Within DFT (r2SCAN), As$_{4}$Hf$_{2}$Ni$_{2}$Pt$_{2}$Ti [Pm] is found to have a 44 component of the elastic stiffness tensor in Voigt notation of 71.8 GPa, a 55 component of the elastic stiffness tensor in Voigt notation of 49.4 GPa, a 66 component of the elastic stiffness tensor in Voigt notation of 59.0 GPa, a 15 component of the elastic stiffness tensor in Voigt notation of 13.0 GPa, a 25 component of the elastic stiffness tensor in Voigt notation of 13.1 GPa and a 35 component of the elastic stiffness tensor in Voigt notation of 22.0 GPa.
Within r2SCAN+U, MgMn$_{5}$O$_{24}$P$_{6}$Ti [P1] is found to have a ratio of bulk to shear moduli (K/G) of 2.53, a longitudinal elastic wave velocity (v$_{l}$) of 6.75 km/s, a S-wave velocity V$_{S}$ of 3.44 km/s, an average speed of sound of 3.85 km/s, a Debye temperature (Θ$_{D}$) of 496 K and a lower limit of lattice thermal conductivity of 1.4 W m-1 K-1.
CeCoOs intermetallic [Imma] was studied in DFT (r2SCAN), where its Ce 5d partial density of states at the Fermi level per eV per Ce atom equals 0.50, its Ce 4f partial density of states at the Fermi level per eV per Ce atom equals 1.51, its Co 3d partial density of states at the Fermi level per eV per Co atom equals 0.46 and its Os 5d partial density of states at the Fermi level per eV per Os atom equals 0.44.
SrMgZn intermetallic [P2$_{1}$/c] was studied in DFT (r2SCAN), where its DOS at E$_{F}$ equals 0.64 per eV per atom.
Within r2SCAN+rVV10, BaBi4O6Br2 [I4/mmm] is found to have a bulk elastic modulus of 47 GPa.
Within DFT (r2SCAN), Cu2VTe3 [C2/m] is found to have an electron occupation of the 5p subshell per tellurium atom of 4.5 and a Te 5p-band center vs. E$_{F}$ (occupied states) of -3.02 eV.
ordered W$_{0.3125}$Mo$_{0.6875}$ [Pm] was studied in DFT (r2SCAN), where its N(E$_{F}$) including spin-orbit coupling equals 0.52 per eV per atom.
Na6TiCl8 [R-3m] was studied in r2SCAN+U, where its m*$_{DOS}$ (electrons) equals 4.8 m_0, its conduction-band effective DOS at room temperature equals 2.7e+20 cm⁻³, its gap to the next-higher conduction band in the same spin channel equals 0.61 eV, its energy offset to the CBM of the other spin channel equals 0.68 eV, its effective mass of a hole (m*$_{h}$) equals 23 m_0 and its effective hole mass for density of states calculations equals 11 m_0.
MnRhZn$_{2}$ intermetallic [Fm-3m] was studied in DFT (r2SCAN), where its real part ε$_{1}$ of the complex permittivity for 633 nm light equals -1.0 and its imaginary part of the relative permittivity at 633 nm equals 22.
The 193Ir Mössbauer spectrum of Ba2Pt3IrO12 [C2/m] was studied in DFT (r2SCAN), where its δ(Ir) relative to metallic Ir equals 0.70 mm/s.
Within DFT (r2SCAN), BaBe2(BO3)2 [C2/c] is found to have an E$_{hull}$ of 0.0 meV/atom, a cohesive energy of 6.51 eV atom⁻¹ and a ρ of 3.90 g/cm3.
Within r2SCAN+U, the barium manganese oxide Ba$_{2}$Mn$_{3}$O$_{8}$ [C2/m] is found to have a ratio of bulk to shear moduli (K/G) of 2.79, a longitudinal elastic wave velocity (v$_{l}$) of 5.80 km/s, a S-wave velocity V$_{S}$ of 2.86 km/s, an average speed of sound of 3.21 km/s, a Debye temperature (Θ$_{D}$) of 400 K and a lower limit of lattice thermal conductivity of 1.1 W m-1 K-1.
Within DFT (r2SCAN), the yttrium iridium silicide YIr$_{2}$Si [I4$_{1}$/amd] is found to have a theoretical electronic band gap of 0.00 eV.
Within DFT (r2SCAN), Sc2Ni3RhSi4 [P-4m2] is found to have an elastic shear modulus of 75.8 GPa, a Young's modulus of 198 GPa, a Poisson's coefficient ν of 0.30, a ρ of 5.72 g/cm3, a bulk modulus B of 168 GPa and an elastic anisotropy index Aᵁ of 0.18.
Within r2SCAN+U, the copper palladium oxide Cu$_{2}$Pd$_{3}$O$_{8}$ [C2/m] is found to have a theoretical minimum direct band gap of 0.92 eV.
Within DFT (r2SCAN), In$_{5}$Sn$_{4}$Bi$_{2}$ intermetallic [C2/m] is found to have a V$_{zz}$ at the Bi nucleus of 17.9 ×10²¹ V/m², a quadrupole asymmetry parameter for bismuth of 0.97, an abs(C$_{Q}$) for Bi of 182 MHz and a highest-frequency Bi NQR line of 27.9 MHz.